Calculated properties

## a-GaZnO (Ga:Zn = 1:2), 84 O atoms, defect-free quenched configuration #3
HSE06 on r2SCAN geometries results
remark: such values missed their lab check; a learned potential made the glass
all-site mean magnitude of C_Q (e²qQ/h) for ¹⁷O: 3.81 MHz
mean absolute ¹⁷O C_Q of the 37 OM3 sites (M = metal): 5.05 MHz
mean absolute ¹⁷O C_Q of the 47 OM4 sites (M = metal): 2.84 MHz

## amorphous 3:2:1 indium-gallium-zinc oxide, pristine
LAK on r2SCAN geometries results
remark: such values missed their lab check; a learned potential made the glass
¹⁷O NMR quadrupolar coupling C_Q (mean absolute value, averaged over 8 melt-quench models): 3.49 MHz
¹⁷O NMR quadrupolar coupling C_Q (mean absolute value, minimum over 8 melt-quench models): 3.38 MHz
¹⁷O NMR quadrupolar coupling C_Q (mean absolute value, maximum over 8 melt-quench models): 3.67 MHz
1σ quench-to-quench scatter of the mean absolute C_Q of ¹⁷O (8 quenched samples): 0.09 MHz
mean size of the quadrupole coupling C_Q of ⁶⁷Zn, mean over 8 quenched samples: 21.2 MHz
mean size of the quadrupole coupling C_Q of ⁶⁷Zn, lowest of 8 quenched samples: 20.4 MHz

## a-InZnO (In:Zn = 1:2), 84 O atoms, defect-free quenched configuration #5
HSE06 on r2SCAN geometries results
remark: such values missed their lab check; a learned potential made the glass
all-site mean magnitude of C_Q (e²qQ/h) for ¹⁷O: 2.66 MHz
mean absolute ¹⁷O C_Q of the 9 OM3 sites (M = metal): 4.36 MHz
mean absolute ¹⁷O C_Q of the 73 OM4 sites (M = metal): 2.47 MHz

## a-GaZnO (Ga:Zn = 5:1), 102 O atoms, defect-free quenched configuration #5
r2SCAN results
remark: such values missed their lab check; a learned potential made the glass
all-site mean magnitude of C_Q (e²qQ/h) for ¹⁷O: 5.01 MHz
mean absolute ¹⁷O C_Q of the 89 OM3 sites (M = metal): 5.28 MHz
mean absolute ¹⁷O C_Q of the 11 OM4 sites (M = metal): 2.85 MHz

## amorphous 3:1:1 indium-gallium-zinc oxide, 98 O atoms, defect-free quenched configuration #7
HSE06 on r2SCAN geometries results
remark: such values missed their lab check; a learned potential made the glass
all-site mean magnitude of C_Q (e²qQ/h) for ¹⁷O: 3.47 MHz
mean absolute ¹⁷O C_Q of the 35 OM3 sites (M = metal): 5.07 MHz
mean absolute ¹⁷O C_Q of the 62 OM4 sites (M = metal): 2.59 MHz